Relaxed structures from a DFT study of Li on Ga's site at the threading edge (a-type) dislocation in GaN (P63mc)

They can include metastable forms and reference structures, such as a clean host or a free molecule. Learned potentials proposed many of the starting structures, and made any amorphous part.

The defect in the dipole's cell (Ga339LiN340, charge -1, net moment 1 μB), relaxed in r2SCAN:
680
Lattice="27.1075 0 -0.0001 1.6682 27.6389 -0.0003 0 0 10.3674" pbc="T T T"
Ga 12.689 0.503 -0.001
Ga 5.934 0.698 -0.001
Ga 9.297 0.682 -0.001
Ga 7.623 3.463 -0.001
Ga 10.717 17.368 -0.001
Ga 23.867 19.674 0.033
Ga 12.337 20.097 -0.001
Ga 9.203 20.165 -0.001
N 18.031 8.42 1.947
N 21.161 8.365 1.947
N 24.297 8.408 1.947
N 27.406 8.547 1.946
N 14.941 8.568 1.946
N 3.323 8.781 1.938
N 11.923 8.784 1.938
N 6.146 9.178 1.889
N 9.105 9.178 1.889
N 19.634 11.166 1.937
N 22.701 11.153 1.937
N 16.603 11.317 1.94
N 25.751 11.273 1.938
N 1.632 11.518 1.939
N 13.612 11.532 1.939
N 4.572 11.808 1.923
N 10.68 11.815 1.924
N 7.627 11.93 1.919
N 21.168 13.899 1.923
N 24.201 13.978 1.927
N 18.167 14.054 1.931
N 15.192 14.291 1.938
N 27.157 14.271 1.938
N 3.037 14.497 1.935
N 12.216 14.517 1.935
N 6.085 14.64 1.933
N 9.171 14.647 1.933
N 22.676 16.604 1.891
N 19.709 16.756 1.912
N 16.767 17.047 1.935
N 25.571 17.033 1.939
N 1.483 17.212 1.939
N 13.771 17.25 1.939
N 4.535 17.36 1.939
N 7.63 17.417 1.94
N 10.722 17.379 1.94
N 21.252 19.405 1.868
N 18.421 19.786 1.928
N 26.947 19.913 1.939
N 15.412 19.975 1.939
N 2.922 20.063 1.939
N 12.331 20.103 1.944
N 6.057 20.153 1.944
N 9.203 20.166 1.945
N 25.064 22.55 1.894
N 28.25 22.699 1.943
N 4.39 22.833 1.95
N 19.463 0.138 1.97
N 22.815 0.155 1.964
N 16.09 0.268 1.966
N 26.235 0.327 1.963
N 2.541 0.518 1.962
N 12.69 0.475 1.965
N 5.937 0.678 1.968
N 9.299 0.663 1.969
N 17.833 2.905 1.963
N 21.143 2.863 1.961
N 24.468 2.917 1.961
N 14.484 3.043 1.963
N 0.743 3.07 1.962
N 4.163 3.269 1.967
N 11.081 3.252 1.968
N 7.624 3.454 1.981
N 19.526 5.61 1.956
N 22.78 5.609 1.956
N 16.264 5.694 1.959
N 26.058 5.692 1.958
N 2.281 5.861 1.962
N 12.959 5.859 1.963
N 5.698 6.139 1.974
N 9.552 6.135 1.974
N 23.87 19.813 1.952
N 20.789 22.313 1.962
N 17.406 22.586 1.952
N 14.122 22.766 1.953
N 7.632 22.894 1.953
N 10.872 22.872 1.954
N 22.805 24.995 1.985
N 19.365 25.12 1.97
N 26.294 25.22 1.96
N 15.949 25.349 1.961
N 2.602 25.427 1.955
N 12.592 25.53 1.961
N 5.956 25.57 1.959
N 9.274 25.609 1.961
Ga 22.693 18.368 2.545
Ga 26.659 21.736 2.544
Ga 19.483 1.99 2.591
Ga 22.812 2.004 2.589
Ga 16.133 2.112 2.591
Ga 26.189 2.159 2.591
Ga 12.742 2.316 2.594
Ga 2.489 2.351 2.594
Ga 5.919 2.533 2.598
Ga 9.322 2.521 2.597
Ga 17.878 4.747 2.591
Ga 21.153 4.704 2.59
Ga 24.435 4.756 2.59
Ga 0.653 4.901 2.591
Ga 14.574 4.882 2.591
Ga 4.048 5.101 2.597
Ga 11.195 5.09 2.596
Ga 7.625 5.317 2.635
Ga 19.58 7.45 2.592
Ga 22.742 7.448 2.591
Ga 16.437 7.532 2.593
Ga 25.898 7.528 2.592
Ga 1.905 7.681 2.594
Ga 13.341 7.683 2.593
Ga 4.918 7.899 2.594
Ga 10.33 7.896 2.593
Ga 21.165 10.199 2.59
Ga 24.26 10.242 2.591
Ga 18.077 10.256 2.592
Ga 15.038 10.411 2.591
Ga 27.32 10.386 2.592
Ga 3.204 10.623 2.588
Ga 12.046 10.626 2.588
Ga 6.126 10.967 2.588
Ga 9.127 10.968 2.588
Ga 19.63 12.989 2.587
Ga 22.705 12.976 2.586
Ga 25.757 13.104 2.588
Ga 16.614 13.154 2.588
Ga 1.615 13.366 2.587
Ga 13.633 13.377 2.587
Ga 4.594 13.619 2.59
Ga 10.661 13.628 2.59
Ga 7.628 13.729 2.59
Ga 21.157 15.702 2.577
Ga 24.235 15.792 2.582
Ga 18.162 15.881 2.582
Ga 15.207 16.136 2.587
Ga 27.144 16.126 2.585
Ga 3.044 16.325 2.59
Ga 12.212 16.346 2.59
Ga 6.092 16.459 2.59
Ga 9.166 16.466 2.591
Ga 19.744 18.565 2.566
Ga 16.854 18.892 2.586
Ga 25.468 18.914 2.585
Ga 1.414 19.048 2.585
Ga 13.835 19.085 2.589
Ga 4.505 19.191 2.586
Ga 7.629 19.246 2.589
Ga 10.75 19.209 2.59
Ga 22.12 20.978 2.595
Ga 18.967 21.565 2.577
Ga 15.704 21.793 2.581
Ga 2.789 21.894 2.573
Ga 12.465 21.933 2.585
Ga 6.019 21.985 2.585
Ga 9.241 21.998 2.587
Ga 21.052 24.164 2.587
Ga 24.611 24.252 2.585
Ga 17.597 24.412 2.585
Ga 28.051 24.51 2.57
Ga 14.227 24.599 2.586
Ga 4.305 24.662 2.583
Ga 7.619 24.73 2.587
Ga 10.912 24.709 2.588
Ga 22.811 26.873 2.589
Ga 19.422 26.973 2.589
Ga 26.228 27.05 2.577
Ga 16.015 27.186 2.59
Ga 2.539 27.252 2.588
Ga 5.932 27.408 2.59
Ga 12.627 27.374 2.591
Ga 9.281 27.454 2.591
Ga 7.625 8.449 2.717
N 21.153 4.722 4.549
N 17.879 4.763 4.55
N 24.435 4.78 4.548
N 0.65 4.929 4.55
N 16.443 7.528 4.538
N 19.581 7.451 4.539
N 22.741 7.451 4.539
N 25.892 7.529 4.537
N 1.888 7.673 4.532
N 13.36 7.671 4.533
N 4.885 7.874 4.523
N 10.366 7.869 4.523
N 7.626 8.156 4.51
N 18.07 10.242 4.532
N 21.164 10.19 4.532
N 24.265 10.231 4.532
N 15.031 10.391 4.533
N 27.329 10.368 4.532
N 3.214 10.602 4.528
N 12.037 10.604 4.529
N 6.142 10.925 4.505
N 9.114 10.925 4.506
N 19.619 12.97 4.523
N 22.71 12.96 4.523
N 16.599 13.132 4.528
N 25.776 13.079 4.525
N 1.635 13.34 4.53
N 13.617 13.353 4.531
N 4.611 13.595 4.522
N 10.647 13.603 4.523
N 7.63 13.707 4.519
N 21.15 15.675 4.502
N 24.254 15.759 4.51
N 18.151 15.861 4.518
N 15.195 16.111 4.53
N 27.161 16.095 4.53
N 3.058 16.306 4.53
N 12.202 16.325 4.531
N 6.1 16.444 4.529
N 9.163 16.45 4.529
N 22.697 18.326 4.459
N 19.744 18.545 4.487
N 16.859 18.867 4.528
N 25.482 18.862 4.53
N 1.419 19.034 4.533
N 13.836 19.069 4.536
N 4.512 19.181 4.535
N 7.633 19.238 4.536
N 10.751 19.199 4.537
N 22.197 21.05 4.534
N 18.99 21.569 4.55
N 26.668 21.73 4.525
N 15.711 21.794 4.547
N 2.796 21.895 4.535
N 12.469 21.936 4.546
N 6.023 21.99 4.543
N 9.245 22.002 4.544
N 28.06 24.549 4.541
N 4.312 24.686 4.547
N 7.623 24.747 4.55
N 26.236 27.117 4.545
N 19.481 2.016 4.557
N 22.815 2.039 4.554
N 16.13 2.14 4.555
N 26.194 2.203 4.552
N 12.74 2.346 4.558
N 2.493 2.389 4.557
N 9.32 2.544 4.567
N 5.922 2.559 4.567
N 14.578 4.901 4.551
N 4.045 5.13 4.56
N 11.2 5.114 4.56
N 7.627 5.328 4.593
N 21.043 24.186 4.566
N 24.611 24.328 4.558
N 17.595 24.435 4.554
N 14.227 24.619 4.552
N 10.914 24.725 4.551
N 22.813 26.906 4.564
N 19.417 27.004 4.559
N 16.011 27.217 4.555
N 2.546 27.295 4.551
N 5.938 27.438 4.556
N 12.624 27.399 4.557
N 9.282 27.477 4.557
Ga 21.287 19.399 5.148
Ga 19.47 0.159 5.184
Ga 22.82 0.186 5.187
Ga 16.092 0.295 5.183
Ga 26.239 0.37 5.185
Ga 12.69 0.503 5.183
Ga 2.539 0.55 5.183
Ga 5.935 0.698 5.183
Ga 9.297 0.682 5.183
Ga 17.835 2.922 5.181
Ga 21.147 2.88 5.182
Ga 24.47 2.942 5.181
Ga 0.742 3.101 5.182
Ga 14.485 3.067 5.181
Ga 4.161 3.301 5.182
Ga 11.08 3.282 5.181
Ga 7.623 3.463 5.183
Ga 19.529 5.618 5.18
Ga 22.78 5.619 5.18
Ga 16.27 5.7 5.178
Ga 26.054 5.704 5.178
Ga 2.273 5.873 5.174
Ga 12.966 5.866 5.173
Ga 5.698 6.165 5.171
Ga 9.548 6.159 5.17
Ga 18.033 8.412 5.182
Ga 21.162 8.361 5.181
Ga 24.297 8.402 5.181
Ga 27.403 8.535 5.182
Ga 14.946 8.552 5.182
Ga 3.315 8.761 5.181
Ga 11.932 8.761 5.181
Ga 6.176 9.123 5.16
Ga 9.075 9.122 5.16
Ga 22.705 11.142 5.181
Ga 19.629 11.153 5.181
Ga 16.595 11.299 5.181
Ga 25.762 11.258 5.182
Ga 1.643 11.498 5.179
Ga 13.603 11.509 5.179
Ga 4.591 11.782 5.176
Ga 10.661 11.787 5.176
Ga 7.627 11.907 5.175
Ga 21.165 13.883 5.177
Ga 18.157 14.039 5.178
Ga 24.216 13.96 5.18
Ga 27.175 14.249 5.178
Ga 15.179 14.268 5.179
Ga 3.052 14.481 5.181
Ga 12.201 14.496 5.181
Ga 6.091 14.627 5.18
Ga 9.164 14.632 5.18
Ga 22.68 16.589 5.161
Ga 19.712 16.745 5.171
Ga 16.762 17.024 5.177
Ga 25.586 16.995 5.179
Ga 1.489 17.204 5.184
Ga 13.765 17.23 5.182
Ga 4.539 17.353 5.183
Ga 7.628 17.41 5.182
Ga 10.716 17.368 5.183
Ga 23.861 19.645 5.225
Ga 18.45 19.763 5.178
Ga 26.933 19.915 5.194
Ga 15.428 19.961 5.182
Ga 2.915 20.063 5.185
Ga 12.336 20.097 5.183
Ga 6.053 20.153 5.182
Ga 9.202 20.165 5.183
Ga 20.826 22.322 5.183
Ga 17.425 22.596 5.176
Ga 28.251 22.72 5.186
Ga 4.38 22.846 5.181
Ga 14.13 22.777 5.18
Ga 7.628 22.905 5.181
Ga 10.873 22.881 5.181
Ga 22.812 25.029 5.203
Ga 19.371 25.148 5.185
Ga 26.327 25.304 5.199
Ga 15.954 25.374 5.182
Ga 2.599 25.458 5.182
Ga 12.592 25.549 5.182
Ga 5.952 25.589 5.181
Ga 9.272 25.625 5.182
Ga 25.186 22.672 5.323
N 16.09 0.268 7.149
N 26.242 0.34 7.145
N 2.543 0.521 7.146
N 12.69 0.475 7.148
N 17.833 2.905 7.146
N 21.143 2.864 7.145
N 24.469 2.919 7.145
N 14.484 3.043 7.147
N 0.746 3.075 7.145
N 19.526 5.611 7.14
N 22.78 5.61 7.14
N 16.264 5.694 7.142
N 26.059 5.693 7.142
N 2.282 5.863 7.146
N 12.959 5.859 7.146
N 18.031 8.42 7.131
N 21.161 8.365 7.13
N 24.297 8.408 7.13
N 27.406 8.547 7.129
N 14.94 8.568 7.13
N 3.324 8.782 7.121
N 11.923 8.784 7.121
N 6.146 9.178 7.072
N 9.105 9.178 7.073
N 19.633 11.164 7.121
N 22.701 11.152 7.121
N 16.602 11.317 7.124
N 25.751 11.272 7.122
N 1.632 11.518 7.122
N 13.612 11.532 7.122
N 4.572 11.808 7.107
N 10.68 11.815 7.107
N 7.627 11.931 7.102
N 21.165 13.894 7.106
N 24.201 13.975 7.11
N 18.166 14.054 7.115
N 15.192 14.291 7.122
N 27.158 14.269 7.122
N 3.037 14.499 7.118
N 12.216 14.518 7.119
N 6.085 14.641 7.116
N 9.171 14.647 7.117
N 22.67 16.59 7.073
N 19.708 16.756 7.097
N 16.766 17.047 7.119
N 25.573 17.027 7.123
N 1.482 17.215 7.121
N 13.771 17.25 7.123
N 4.535 17.361 7.123
N 7.629 17.417 7.123
N 10.722 17.379 7.124
N 21.252 19.412 7.058
N 18.419 19.786 7.111
N 23.86 19.756 7.133
N 26.939 19.915 7.115
N 15.412 19.975 7.123
N 2.919 20.065 7.126
N 12.331 20.103 7.128
N 6.056 20.152 7.128
N 9.202 20.166 7.129
N 25.015 22.528 7.135
N 17.41 22.585 7.137
N 28.25 22.7 7.122
N 4.389 22.833 7.132
N 14.123 22.766 7.137
N 7.632 22.894 7.136
N 10.872 22.872 7.137
N 15.949 25.348 7.145
N 26.323 25.255 7.142
N 2.608 25.431 7.139
N 12.592 25.53 7.145
N 5.958 25.57 7.142
N 9.274 25.609 7.145
N 19.464 0.139 7.151
N 22.817 0.158 7.153
N 5.938 0.679 7.152
N 9.299 0.663 7.153
N 4.164 3.27 7.151
N 11.081 3.252 7.151
N 7.624 3.455 7.165
N 5.699 6.139 7.157
N 9.552 6.135 7.157
N 20.8 22.309 7.151
N 22.792 24.997 7.159
N 19.363 25.118 7.154
Ga 22.681 18.35 7.734
Ga 19.482 1.99 7.776
Ga 22.812 2.006 7.776
Ga 16.133 2.112 7.775
Ga 26.193 2.165 7.778
Ga 12.742 2.316 7.778
Ga 2.49 2.353 7.779
Ga 5.919 2.534 7.781
Ga 9.322 2.521 7.781
Ga 17.877 4.747 7.774
Ga 21.152 4.705 7.775
Ga 24.435 4.758 7.775
Ga 0.655 4.904 7.776
Ga 14.574 4.882 7.775
Ga 4.048 5.102 7.781
Ga 11.195 5.09 7.78
Ga 7.625 5.317 7.819
Ga 19.58 7.45 7.776
Ga 22.742 7.448 7.775
Ga 16.436 7.532 7.776
Ga 25.898 7.529 7.776
Ga 1.905 7.682 7.778
Ga 13.341 7.683 7.777
Ga 4.918 7.899 7.777
Ga 10.33 7.896 7.777
Ga 21.165 10.198 7.774
Ga 24.26 10.242 7.775
Ga 18.076 10.255 7.775
Ga 15.038 10.411 7.775
Ga 27.32 10.386 7.775
Ga 3.204 10.623 7.772
Ga 12.046 10.626 7.772
Ga 6.126 10.968 7.771
Ga 9.127 10.968 7.771
Ga 19.629 12.987 7.771
Ga 22.705 12.975 7.77
Ga 25.757 13.103 7.772
Ga 16.613 13.154 7.771
Ga 1.616 13.366 7.771
Ga 13.633 13.377 7.771
Ga 4.594 13.62 7.774
Ga 10.661 13.628 7.774
Ga 7.628 13.729 7.773
Ga 21.153 15.696 7.762
Ga 24.235 15.789 7.767
Ga 18.161 15.882 7.766
Ga 15.206 16.136 7.77
Ga 27.146 16.125 7.769
Ga 3.042 16.327 7.774
Ga 12.212 16.346 7.774
Ga 6.092 16.46 7.774
Ga 9.165 16.466 7.774
Ga 19.744 18.568 7.75
Ga 16.854 18.892 7.77
Ga 25.466 18.91 7.779
Ga 1.407 19.052 7.778
Ga 13.835 19.085 7.773
Ga 4.503 19.192 7.773
Ga 7.628 19.246 7.773
Ga 10.749 19.209 7.773
Ga 22.174 20.983 7.771
Ga 18.978 21.562 7.762
Ga 26.642 21.734 7.807
Ga 15.706 21.793 7.764
Ga 2.785 21.897 7.773
Ga 12.466 21.933 7.769
Ga 6.018 21.985 7.77
Ga 9.241 21.998 7.771
Ga 21.054 24.161 7.778
Ga 24.621 24.256 7.825
Ga 17.597 24.411 7.77
Ga 28.053 24.512 7.77
Ga 14.227 24.599 7.77
Ga 4.307 24.662 7.77
Ga 7.619 24.73 7.772
Ga 10.913 24.709 7.772
Ga 22.812 26.87 7.784
Ga 19.423 26.973 7.773
Ga 26.238 27.061 7.788
Ga 16.016 27.185 7.774
Ga 2.541 27.254 7.775
Ga 5.933 27.409 7.774
Ga 12.627 27.374 7.774
Ga 9.281 27.454 7.775
Ga 7.625 8.449 7.901
N 19.475 2.025 9.74
N 22.816 2.04 9.739
N 16.128 2.142 9.739
N 26.196 2.201 9.738
N 12.739 2.346 9.742
N 2.493 2.388 9.741
N 21.152 4.723 9.733
N 17.877 4.767 9.733
N 24.435 4.78 9.733
N 0.651 4.928 9.734
N 14.578 4.901 9.735
N 4.045 5.129 9.744
N 11.2 5.115 9.744
N 16.443 7.529 9.721
N 19.581 7.451 9.723
N 22.741 7.451 9.723
N 25.892 7.529 9.721
N 1.888 7.673 9.716
N 13.36 7.671 9.717
N 4.885 7.874 9.706
N 10.366 7.869 9.706
N 7.626 8.156 9.694
N 18.07 10.243 9.716
N 21.164 10.19 9.716
N 24.265 10.231 9.716
N 15.031 10.391 9.717
N 27.33 10.367 9.715
N 3.215 10.601 9.712
N 12.038 10.604 9.713
N 6.142 10.924 9.689
N 9.114 10.925 9.689
N 19.619 12.97 9.707
N 22.71 12.959 9.707
N 16.599 13.133 9.712
N 25.777 13.078 9.709
N 1.635 13.338 9.714
N 13.617 13.353 9.714
N 4.613 13.593 9.706
N 10.647 13.603 9.707
N 7.63 13.707 9.702
N 21.152 15.676 9.687
N 24.256 15.758 9.694
N 18.151 15.861 9.701
N 15.195 16.111 9.714
N 27.162 16.091 9.714
N 3.062 16.299 9.714
N 12.202 16.325 9.715
N 6.101 16.443 9.713
N 9.164 16.45 9.713
N 22.704 18.328 9.65
N 19.744 18.544 9.671
N 16.86 18.867 9.713
N 25.486 18.86 9.722
N 1.43 19.012 9.719
N 13.836 19.069 9.719
N 4.516 19.179 9.719
N 7.634 19.238 9.72
N 10.751 19.199 9.721
N 22.208 21.046 9.718
N 18.993 21.568 9.734
N 26.731 21.694 9.705
N 15.712 21.795 9.73
N 2.812 21.901 9.727
N 12.47 21.936 9.729
N 6.029 21.991 9.727
N 9.247 22.002 9.728
N 17.596 24.436 9.738
N 24.588 24.429 9.72
N 28.052 24.549 9.732
N 14.227 24.619 9.736
N 4.312 24.688 9.733
N 7.623 24.748 9.734
N 10.914 24.725 9.735
N 19.414 27.007 9.743
N 26.245 27.111 9.747
N 16.01 27.217 9.739
N 2.547 27.293 9.737
N 5.939 27.439 9.74
N 12.624 27.399 9.741
N 9.282 27.477 9.741
N 9.32 2.544 9.751
N 5.923 2.559 9.751
N 7.627 5.328 9.777
N 21.047 24.192 9.754
N 22.791 26.936 9.752
Ga 6.177 9.122 10.344
Ga 9.075 9.122 10.344
Ga 22.683 16.592 10.346
Ga 21.291 19.402 10.32
Li 24.989 22.553 10.282
Ga 28.202 22.698 10.343
Ga 26.247 25.229 10.35
Ga 19.465 0.167 10.366
Ga 22.823 0.177 10.358
Ga 16.091 0.295 10.366
Ga 26.232 0.357 10.365
Ga 2.537 0.547 10.366
Ga 17.833 2.926 10.365
Ga 21.146 2.879 10.364
Ga 24.471 2.939 10.363
Ga 0.741 3.099 10.365
Ga 14.485 3.068 10.364
Ga 4.16 3.3 10.365
Ga 11.08 3.282 10.365
Ga 19.529 5.618 10.363
Ga 22.781 5.618 10.363
Ga 16.269 5.702 10.362
Ga 26.055 5.703 10.361
Ga 2.273 5.873 10.357
Ga 12.966 5.867 10.357
Ga 5.697 6.165 10.355
Ga 9.548 6.159 10.353
Ga 18.033 8.413 10.365
Ga 21.162 8.361 10.365
Ga 24.297 8.402 10.365
Ga 27.403 8.535 10.366
Ga 14.945 8.553 10.366
Ga 3.315 8.76 10.364
Ga 11.932 8.761 10.364
Ga 22.705 11.142 10.365
Ga 19.63 11.154 10.365
Ga 16.595 11.3 10.365
Ga 25.762 11.257 10.365
Ga 1.643 11.497 10.362
Ga 13.603 11.509 10.363
Ga 4.592 11.781 10.36
Ga 10.661 11.787 10.36
Ga 7.627 11.907 10.358
Ga 21.166 13.884 10.361
Ga 18.157 14.039 10.361
Ga 24.217 13.961 10.363
Ga 27.175 14.248 10.361
Ga 15.179 14.268 10.362
Ga 3.054 14.477 10.364
Ga 12.201 14.496 10.364
Ga 6.092 14.627 10.364
Ga 9.164 14.632 10.364
Ga 19.713 16.745 10.353
Ga 16.763 17.024 10.361
Ga 25.587 17.001 10.359
Ga 1.494 17.198 10.366
Ga 13.765 17.23 10.366
Ga 4.539 17.352 10.365
Ga 7.629 17.41 10.366
Ga 18.452 19.764 10.36
Ga 26.944 19.942 10.357
Ga 15.429 19.961 10.366
Ga 2.912 20.066 10.359
Ga 6.053 20.154 10.365
Ga 20.839 22.325 10.355
Ga 17.428 22.596 10.357
Ga 4.381 22.846 10.361
Ga 14.131 22.777 10.363
Ga 7.63 22.905 10.364
Ga 10.874 22.882 10.365
Ga 22.864 25.034 10.363
Ga 19.378 25.148 10.365
Ga 2.583 25.449 10.359
Ga 15.955 25.374 10.365
Ga 12.592 25.55 10.365
Ga 5.95 25.59 10.364
Ga 9.272 25.626 10.365
